Calculations on La on Al's site next to interstitial O in alpha-Al2O3 in R-3c (charge +1, spin 1/2, about C1 symmetry, nucleus: O with 3 Al at 1.81 to 1.93 Å and 1 La at 2.16 Å, 2.4 Å from the atom with the most spin) with r²SCAN on HSE06 geometries (remark: in a test radical the isotropic part was over 25% off the all-electron value) yield an isotropic ¹⁷O HFCC of -5.34 MHz and an anisotropic part b of the ¹⁷O hyperfine interaction (A∥ = a<sub>iso</sub> + 2b) of -5.28 MHz.
Calculations on a substitutional N impurity at the Te site (N<sub>Te</sub>) in alpha-germanium telluride in R3m, no. 160 (chemical potentials referenced to the elemental phases) with HSE06 (remark: not checked against measurements) yield a formation energy at the VBM for charge state -3 of 2.68 eV.
With HSE06 on r²SCAN geometries, we obtain for a Ga atom (bonded to 4 O; 3.52 Å from the defect) at an O vacancy (charge 0; the missing O was bonded to 2 Ga and 1 Zn; nearest metals Ga at 1.4 Å, Zn at 1.8 Å, Ga at 2.0 Å, Zn at 3.1 Å and Zn at 3.2 Å) in amorphous Ga-Zn oxide (Ga:Zn = 1:1) (remark: such values missed their lab check; a learned potential made the glass; the sign means little, as η is near 1) a ⁷¹Ga C_Q of -17.2 MHz.
With PBEsol ΔSCF on r²SCAN+rVV10 geometries, we obtain for a surface Ru atom (bonded to 9 Ru, and to C and Ru of the adsorbate; level with the adsorbate-free surface's top heavy atom) beside reacted Ru(EtCp)2 (rearranged) on clean (0001) surface of ruthenium (θ = 0.99 nm⁻²) (remark: its lab check passed, but had no case like this; other products may be lower) a BE(Ru 3d5/2) relative to the Fermi edge with single-line experimental calibration of 279.80 eV and a Ru 3d5/2 binding energy shift relative to the substrate peak of -0.20 eV.
Calculations on Mo at the coincidence interface of Ir(111) with Si-terminated 3C-SiC(111) (one solute atom per 0.77 nm², matched at 4:3 surface cells, rotated by 30°, SiC strained by 1.9% and 1.9%) with RPBE (remark: not checked against measurements; an idealized interface, with no sites tried inside the SiC) yield a segregation energy at the preferred site with respect to the substitutional position in bulk Ir (negative = exothermic) of -0.05 eV.
With PBEsol on r²SCAN geometries, we obtain for interstitially incorporated Ir in amorphous Sc<sub>2</sub>O<sub>3</sub> (ε<sub>F</sub> = E<sub>g</sub>/2, referenced to the VBM) (remark: not checked against measurements; a learned potential made the glass) a stable charge state q of 1 e.
Calculations on the reaction H2* → 2 H* on Si-terminated NiSi2(111) precovered with 7.8 H per nm² (cell cross-section 1.15 nm^2) with RPBE//rev-vdW-DF2 (remark: not checked against measurements) yield a ΔE of reaction with adsorbates at infinite separation of 0.39 eV.
With HSE06 ΔSCF on r²SCAN+rVV10 geometries, we obtain for a C atom (bonded to 3 H and N; one of 8 alike) of intact adsorbed Hf(NMe2)4 on amorphous HfO2 with 6.7 F per nm² (coverage 0.84 per nm²) (remark: not checked against measurements; one small patch, and a learned potential made the glass; the surface is metastable, as it has a lower form) a C 1s core-level shift (CLS) vs. C bonded to 3 H and N in gas-phase TDMAH, averaged over 8 such atoms of 0.65 eV.
Calculations on a surface Co atom (bonded to 9 Co, and to Cl and Ge of the adsorbate; 0.1 Å above the adsorbate-free surface's top heavy atom; one of 2 alike) beside reacted GeCl4 (split into Ge (on Co) and 4 × Cl (on Co)) on clean (0001) surface of cobalt (θ = 1.19 nm⁻²) with RPBE ΔSCF on r²SCAN+rVV10 geometries (remark: its lab check passed, but had no case like this; other products may be lower; about the mean of a spin-split line) yield a Co 2p3/2 binding energy shift relative to the substrate peak of -0.19 eV.
Calculations on the reaction F* + H* → HF(g) (recombinative desorption) at facing atoms of two dimer rows (Si-F and Ge-H) on (001)-oriented Si with an otherwise H-saturated 2×1 surface reconstruction (slab area 2.36 nm² per cell) with HSE06-D3(BJ)//r²SCAN+rVV10 (remark: not checked against measurements; a state with two lone dangling bonds may have a lower, spin-polarized form) yield a reaction energy to the separated products of 2.94 eV, an energy of reaction to the adsorbed products, without desorption of 2.80 eV and a desorption energy of the gas-phase product of 0.14 eV.
Calculations on an O atom (neighbours Ga at 1.84 Å (which has 4 O), Ga at 1.92 Å (5 O), Ga at 1.97 Å (5 O)) in amorphous Ga-Zn oxide (Ga:Zn = 5:1) (defect-free, quenched sample 3, rearranged to a lower form, 1 eV broadening, energy scale calibrated to ZnO's measured peak) with r²SCAN with half a core hole (remark: such values missed their lab check; a learned potential made the glass) yield an O K-edge absorption onset at a cross section of 0.25 Mb of 533.02 eV, an O K-edge absorption centroid position in the 528–548 eV window of 539.29 eV and an O K-edge absorption peak energy (single peak) of 535.6 eV.
With r²SCAN+rVV10, we obtain for the reaction Si-O + NH3 → Si-NH2 + H-O of one molecule with one Si-O bond in amorphous SiO_x (x = 1.5) in a supercell of composition Si<sub>44</sub>O<sub>66</sub> (attack on Si bonded to 4 O, cleaving one typical 1.61 Å bond to O that bridges 2 Si at 165°) (remark: the glass is a bond-switching model; other bonds change too) a zero-point contribution to the precursor-state energy (referenced to the gas-phase molecule and pristine glass) of 0.14 eV and a zero-point contribution to the energy of reaction (referenced to the isolated molecule and pristine glass) of 0.14 eV.
Calculations on SiCl<sub>3</sub>CH<sub>3</sub>_ads → SiCl<sub>2</sub>CH<sub>3</sub>_ads + Cl_ads on silicon-terminated Mo<sub>5</sub>Si<sub>3</sub>(110) with rev-vdW-DF2 (remark: not checked against measurements) yield a ΔE of reaction with adsorbates at infinite separation of -1.37 eV.
Calculations on the P interstitial (P<sub>i</sub>) in zinc-blende ZnS with r2SCAN (remark: the spin is unsure; a lower state may be missing) yield a number of unpaired electrons (q = +3) of 0.0, a number of unpaired electrons (q = +2) of 1, a number of unpaired electrons (q = +1) of 0.0, a number of unpaired electrons (q = 0) of 1, a number of unpaired electrons (q = -1) of 0.0 and a m<sub>loc</sub>(P), q = +2, PAW-sphere projection of 0.23 μ_B.
With r2SCAN, we obtain for an O atom (bonded to 2 In and 1 Ga; 3.61 Å from the defect) at interstitial H (charge +1; as a hydroxyl; nearest metals Ga at 2.3 Å, Ga at 2.5 Å, Ga at 2.6 Å, Ga at 3.0 Å and Ga at 3.2 Å) in a-InGaO (In:Ga = 1:5) (remark: such values missed their lab check; a learned potential made the glass; the sign means little, as η is near 1) a ¹⁷O quadrupolar coupling constant C_Q of 4.99 MHz and an asymmetry parameter η of the electric field gradient tensor of 0.98.
With PBEsol, we obtain for antipolar orthorhombic ZrO<sub>2</sub> (space group Pbca) with substitutional calcium at 3.12% of cation sites, charge-compensating vacancies at 1.56% of O sites and uncompensated vacancies at another 3.12% of O sites (fully relaxed Zr<sub>31</sub>CaO<sub>61</sub> supercell, one special quasi-random structure) (remark: not checked against measurements) a calculated E<sub>gap</sub> (counting any defect levels) of 1.34 eV.
Calculations on Al<sub>i</sub> migration in trimolybdenum silicide (Mo<sub>3</sub>Si) in Pm-3n, no. 223 with RPBE on r²SCAN geometries (remark: not checked against measurements) yield an energy of the true interstitial relative to the lowest-energy configuration, in which it occupies a host site of 0.09 eV.
Calculations on the band of the bend of SiH bonded to three Si (8 modes per cell) at the reacting site after the step Si-H* + Ru(EtCp)(dmpd) → Si-Ru(EtCp)* + Hdmpd (dmpd = 2,4-dimethylpentadienyl) on Si(100)-(2×1), with one H on each dimer atom (1.2 nm² cell) with PBEsol (remark: the product may have lower forms) yield an intensity-weighted mean harmonic frequency of 587 cm-1.
With r²SCAN with semicore states, we obtain for an O atom (bonded to 1 In and 2 Ga at 1.85 to 2.10 Å) (the lower in coupling of 2 such) in amorphous In-Ga oxide (In:Ga = 1:2) (defect-free, quenched sample 8) (remark: such values missed their lab check; a learned potential made the glass) a ¹⁷O quadrupolar coupling constant C_Q of 4.53 MHz.
With HSE06 on r²SCAN geometries, we obtain for Mg-doped Si (Fd-3m, 7.7×10²⁰ cm⁻³, 1.56 at.% substitutional Mg) (neutral dopants on a regular lattice, r2SCAN cell of the dopant-free crystal, SOC off) (remark: not checked against measurements) a calculated host bandgap before doping of 1.142 eV.
Calculations on an ordered monolayer of the carboxylic acid C11H5F17O2 (R-COOH → RCOO* + ½ H2, R = 1H,1H,2H,2H-perfluorodecyl) on (111) face of bare silver (Γ = 2.32 molecules nm⁻², 1/cell) with optB88-vdW on rev-vdW-DF2 geometries (remark: not checked against measurements; noisy by about 0.05 eV) yield a φ (uncoated substrate) of 4.80 eV.
Calculations on a ferroelectric Pca2_1 Hf<sub>0.5</sub>Zr<sub>0.5</sub>O<sub>2</sub>(001) film sandwiched between Ti-terminated TiN(111) electrodes under short-circuit conditions (8 cation planes thick, ordered alloy, rock-salt TiN strained to fit the film, abrupt single-domain model, polarization counted from cubic fluorite, polarized from bottom to top, with one added O atom between cation planes 2 and 3 from the bottom, one per 79 Å², neutral cell) with spin-polarized r²SCAN+rVV10 on geometries relaxed without spin (remark: not checked against measurements; the film became distorted at an interface) yield a formation energy of the added O, relative to O<sub>2</sub> at 0 K, uncorrected of -3.07 eV.
Calculations on oxidation of Si(SiH<sub>3</sub>)<sub>3</sub>-H at its Si-H bond by H<sub>2</sub>O<sub>2</sub> with added HF in aqueous solution (cluster model of Si) (one-step oxidation by 1 molar preassociated etchant with 3 added explicit waters) with ωB97M-V/SMD//B3LYP-D4 (remark: this method missed its lab check; the change with temperature is unreliable) yield a free energy of activation ΔG<sub>act</sub> (80 °C, max. rise from reactants or any prior minimum) of 155.0 kJ/mol and a log10 of the Eyring rate constant per bond (s⁻¹) at 80 °C and 1 M preassociated etchant of -10.1.
Calculations on Mg-doped cubic BN (F-43m) with 1.56% of the B sites substituted (1.3×10²¹ cm⁻³) (neutral dopants on a regular lattice, r2SCAN cell of the dopant-free crystal, SOC off) with r2SCAN (remark: not checked against measurements; its carriers are neither clearly free nor bound; the valence band edge is ill-defined) yield an energy of the lowest minority-spin VBM-derived level relative to the undoped VBM of -0.301 eV, a spectral weight of the lowest VBM-derived level (minority spin) of 41 %, a shift of the second-lowest minority-spin VBM-derived level upon doping of 0.282 eV and a spectral weight of the second-lowest VBM-derived level (minority spin) of 57 %.
With r2SCAN, we obtain for diffusion of Ta-site Pd via Ta vacancies in alpha-tantalum (path: the lowest for long-range travel) a migration barrier E<sub>m</sub> of 1.50 eV.
Calculations on a surface O atom (bonded to Si, and to Nb of the adsorbate; level with the adsorbate-free surface's top heavy atom; one of 2 alike) beside the adsorbed product of the step O-H* + O-NbCl4* → (O)2NbCl3* + HCl (earlier: NbCl5 binds at O-H and loses Cl as HCl) on amorphous SiO<sub>2</sub> surface at a coverage of 4.1 OH per nm² (θ = 0.69 nm⁻²) with PBEsol ΔSCF on r²SCAN+rVV10 geometries (remark: its lab check passed, but had no case like this; one small patch, and a learned potential made the glass; the surface is metastable, as it has a lower form; the product may have lower forms) yield an O 1s BE (vs. E<sub>vac</sub> of the adsorbate-free surface, one-point calibration to experiment) of 537.55 eV and an O 1s binding energy shift relative to the substrate peak of -0.61 eV.
Calculations on a complex of a substitutional C impurity at the B site and a B monovacancy (C<sub>B</sub>–V<sub>B</sub>) in cubic boron nitride (charge +1, spin 3/2, about Cs symmetry, nucleus: N with 1 C at 1.45 Å and 2 B at 1.56 Å, 2.82 Å from the atom with the most spin) with HSE06 yield a principal component of A(¹⁴N) with the smallest absolute value of 11.0 MHz, an intermediate-magnitude principal value of the ¹⁴N hyperfine tensor of 11.3 MHz, a principal ¹⁴N hyperfine coupling constant of largest magnitude of 33.1 MHz and a core contribution to A<sub>iso</sub>(¹⁴N) of -7.24 MHz.
With HSE06, we obtain for Pb on Si's site in Si2CN4 in Aea2 (remark: this charge state isn't settled) a nearest-neighbour distance d<sub>NN</sub> of Pb (neighbour: N), charge 0 of 2.06 angstrom, a Pb displacement from the ideal lattice site, charge state 0 of 0.35 angstrom, a nearest-neighbour distance d<sub>NN</sub> of Pb (neighbour: N), charge -2 of 2.29 angstrom and a Pb displacement from the ideal lattice site, charge state -2 of 0.93 angstrom.
With ωB97M-V with measured sublimation enthalpies and rev-vdW-DF2's formation energy of the solid, we obtain for the reaction Ni(iPr-dad)2(g) + Al(C2H5)3(g) → NiAl(s) + 2 iPr-dad(g) + 3/2 C2H4(g) + 3/2 C2H6(g) (iPr-dad: 1,4-diisopropyl-1,4-diazabutadiene) (remark: this method missed its lab check) an enthalpy change of the reaction at 298 K of -0.87 eV.
With optB88-vdW//rev-vdW-DF2, we obtain for H transfer from adsorbed SiHBr<sub>2</sub> to the Mo/Si-terminated tetragonal MoSi<sub>2</sub>(110) surface to give SiBr<sub>2</sub>* and H* (remark: the same calculation in rev-vdW-DF2 missed its lab check) a reaction barrier measured from the adsorbed reactant of 0.75 eV.
With HISS, we obtain for substitutional Ti on the Si site near the interface in the HfO<sub>2</sub>/SiO<sub>2</sub>/Si<sub>0.75</sub>Ge<sub>0.25</sub>(001) stack, Si<sub>0.75</sub>Ge<sub>0.25</sub> strained to Si (3.2 Å below interface 1 on the Si<sub>0.75</sub>Ge<sub>0.25</sub> side, top SiO<sub>2</sub>/Si<sub>0.75</sub>Ge<sub>0.25</sub>(001) interface) (remark: one site in one model) a thermodynamic charge transition level ε(0/-1) referenced to the Si<sub>0.75</sub>Ge<sub>0.25</sub> valence band maximum of 0.50 eV.
With r²SCAN on HSE06 geometries, we obtain for a complex of a substitutional Ga impurity at the Al site and a N monovacancy (Ga<sub>Al</sub>–V<sub>N</sub>) in 2H-aluminum nitride (charge +2, spin 1/2, about Cs symmetry, nucleus: Al with 4 N at 1.87 to 1.91 Å, 3.02 Å from the atom with the most spin, mean of 2 alike) (remark: the sign means little, as η is near 1) a ²⁷Al quadrupolar coupling constant of 2.58 MHz.